DFT results

monoclinic hafnium(IV) oxide [P2<sub>1</sub>/c], substitutional S on the O site complexed with substitutional Mg on the Hf site (SO–MgHf), charge +2, on the O site with 3 Hf at 2.04 to 2.14 Å, atom: Mg with 5 O at 1.94 to 2.17 Å, 1 S at 2.34 Å and 2 Hf at 2.75 to 2.84 Å, part of the defect
functional: r2SCAN ΔSCF
remark: such values missed their lab check, which had only other elements; the frozen core may make Mg's shifts 10 to 20% too large
core-level Mg 2p binding-energy shift (relative to Mg on Hf's site at charge -2): 0.04 eV
initial-state part of the Mg 2p shift (relative to Mg on Hf's site at charge -2): 0.45 eV
final-state (screening) part of the Mg 2p shift (relative to Mg on Hf's site at charge -2): -0.41 eV

silicon-assisted abstraction MoO<sub>2</sub>I<sub>2</sub>* + Si* → MoO<sub>2</sub>I* + SiI* on Mo(321) precovered with 5.4 Si per nm², simulation cell of 1.11 nm² in the surface plane
functional: rev-vdW-DF2
remark: this method missed its lab check on clean surfaces' barriers; it may split as it lands
activation barrier from the separately adsorbed reactants: 0.76 eV

4H-carborundum, O interstitial defect complexed with substitutional Cl on the C site (O<sub>i</sub>–Cl<sub>C</sub>), 4H polytype, charge +3, on the C site with 4 Si at 1.88 to 1.90 Å, atom: C with 1 O at 1.43 Å and 3 Si at 1.81 to 1.88 Å, 1.4 Å from the defect
functional: r2SCAN ΔSCF
remark: such values missed their lab check
core-level C 1s binding-energy shift (relative to the same site in the perfect crystal): 2.36 eV
core-level C 1s binding-energy shift (relative to the mean over C's sites in the perfect crystal): 2.34 eV
initial-state part of the C 1s shift (relative to the same site in the perfect crystal): 2.16 eV
final-state (screening) part of the C 1s shift (relative to the same site in the perfect crystal): 0.20 eV

ZrSiO4 [I41/amd], Mn migration by the interstitial mechanism, path: the lowest for long-range travel along one line, charge 0
functional: r²SCAN
remark: an unconfirmed saddle; not checked against measurements
migration barrier: 0.09 eV
migration volume (positive if pressure raises the barrier): -0.7 Å³

reaction TiCpCl3* → TiCpCl2* + Cl* on Si-terminated C54-TiSi2(111) precovered with 3.3 (Cp) per nm², simulation cell of 1.82 nm² in the surface plane
functional: rev-vdW-DF2
remark: this method missed its lab check on clean surfaces' barriers; only an estimate, as no saddle converged
activation barrier from the adsorbed reactant: 1.17 eV
energy of the transition state relative to the gas-phase reactant: 0.53 eV

amorphous indium-zinc oxide (1:2 In:Zn), O atom (bonded to 2 In and 2 Zn; 3.92 Å from the defect) at an O vacancy holding two H (charge +2; as one H on metal and a hydroxyl; the missing O was bonded to 2 In and 2 Zn; nearest metals Zn at 1.9 Å, In at 2.4 Å, Zn at 2.7 Å, In at 2.7 Å and Zn at 3.1 Å)
functional: LAK on r2SCAN geometries
remark: such values missed their lab check; a learned potential made the glass
quadrupole coupling C_Q of ¹⁷O: 0.89 MHz

a 6-atom Pd cluster on monolayer MoSe2, lowest form found, unreacted with the surface
functional: rev-vdW-DF2
remark: the same calculation in r2SCAN+rVV10 missed its lab check
binding energy per atom against isolated adatoms (positive if bound): 0.35 eV
energy to detach one atom as an isolated adatom: 0.50 eV
energy per atom relative to the bulk metal: 1.51 eV
binding energy per atom against free atoms (positive if bound): 2.52 eV
energy to split into adsorbed clusters of 4 and 2 atoms: 0.93 eV
energy to split into adsorbed clusters of 3 and 3 atoms: 1.03 eV

zinc blende GaN with Be on 16.7% of the cation sites and Ti on 16.7% of the cation sites, stress-free, one quasi-random Ga32Be8Ti8N48 cell
functional: HSE06 on r2SCAN+rVV10 geometries
remark: not checked against measurements
energy relative to the wurtzite phase: 10.5 meV per formula unit

α-Al2O3 [R-3c], Si on Al's site next to interstitial O, charge -3, C1 symmetry, local vibrational mode: the only one found about its light atoms, mostly of atoms other than the defect's Si and O
functional: PBEsol at r2SCAN's lattice
remark: its lab check passed, but had no case like this; may depend on the cell's size and k-points
harmonic wavenumber: 928 cm-1

amorphous Ga-Zn oxide (Ga:Zn = 2:1), Ga atom (with a share of the trapped electrons; neighbours O at 1.87, 1.90 and 1.93 Å; nearest metal Ga at 2.46 Å; 3.48 Å from the defect) at an O vacancy holding one H (charge -1; as H on metal; the missing O was bonded to 2 Ga and 1 Zn; nearest metals Ga at 1.6 Å, Zn at 1.8 Å, Ga at 3.1 Å, Zn at 3.4 Å and Ga at 3.5 Å)
functional: HSE06 ΔSCF on r2SCAN geometries
remark: not checked against measurements; a learned potential made the glass; metals trap two of the electrons; without the cell's charged background, about 0.2 eV higher per unit of positive charge
core-level Ga 2p binding-energy shift (relative to its element's mean in the defect-free film): -0.76 eV

α-cristobalite SiO<sub>2</sub>(101) surface with 4.9 single silanol groups per nm², band of the antisymmetric B-O stretch of OH bonded to B (one mode per cell) at the reacting site before the step B-O-H* + HfCl4 → B-O-HfCl3* + HCl (earlier: BCl3 binds at O-H and loses Cl as HCl, then H2O replaces the grafted group's Cl with OH, releasing HCl (twice)), lateral cell size 1.6 nm²
functional: PBEsol
remark: not checked against measurements; rough, from few k-points
infrared intensity (per cell, summed over both in-plane directions): 500 km/mol

cubic diamond (carbon), H interstitial defect complexed with a substitutional Ge atom (H<sub>i</sub>–Ge<sub>C</sub>), charge +1, C1 symmetry, local vibrational mode: the highest of 2, an asymmetric C-H-C stretch
functional: r²SCAN
remark: rough, as the stretch pulls hard on its neighbours
isotope shift of the harmonic wavenumber (D in place of the defect's H): -889.4 cm-1
harmonic H/D wavenumber ratio (D in place of the defect's H): 1.395